HSE06@PBE gives RbNaCO3 (No. 156) (-1.5% uniaxial deformation along [0001]) a theoretical smallest direct gap of 4.774 eV.
HSEsol predicts that HgBeS2 (P-6m2) has a theoretical smallest direct gap of 0.590 eV.
DFT (PBE) predicts that KZn4PO3 (P-6m2) has a theoretical smallest direct gap of 0.483 eV.
r2SCAN meta-GGA gives SnGeSiO6 (No. 3) a theoretical smallest direct gap of 3.339 eV.